Crystal; Symmetry; System; Theory; out-of-plane strain normal to (001) [%]
TaWCo6; P4/mmm; -0.8% biaxial strain in the (001) plane; r2SCAN; 0.752
CdFeTe₂; No. 115; +2% biaxial strain in the (001) plane; PBE; -2.725
LaAu2Si2; I4/mmm; -1% biaxial strain in the (001) plane; r2SCAN; 0.929
MgZnO₂; No. 123; -1.5% biaxial strain in the (001) plane; PBEsol; 1.364
Ba₂MnFeO₆; No. 123; +1% biaxial strain in the (001) plane; PBEsol; -0.776
TaWC₂; No. 123; +0.75% biaxial strain in the (001) plane; PBEsol; -0.236
Na₂Mg₂CS; No. 99; +1.5% biaxial strain in the (001) plane; PBEsol; -1.003
La₃FeAl₂O₉; No. 123; -2.4% biaxial strain in the (001) plane; PBEsol; 1.815